DFT results

compound	symmetry	method	density of states within about 0.4 eV of the Fermi level [states/eV per atom]
Al3 Ge1 Ir1 Sn1 Y3	P3	PBEsol	0.291